At the PBEsol on HSE06 geometries level, the complex formed by a C-on-O substitution and a C-on-O substitution in monoclinic zirconia (P2$_1$/c) (charge -1, spin 1/2, on the O site with 4 Zr at a mean 2.21 Å and the O site with 3 Zr at a mean 2.09 Å, about C1 symmetry, nucleus: Zr with 6 O at 2.11 to 2.21 Å and 1 C at 2.41 Å, 2.95 Å from the atom with the most spin) (remark: hardly checked against measurements for such a metal; this charge is never the stable one; much of the isotropic part may be the PAW potential's error; the isotropic part is numerically unsure by about 3 MHz; the orbital term is left out, and may be large; the isotropic part lacks core polarization) shows an isotropic component of the ⁹¹Zr hyperfine tensor of -33.2 MHz.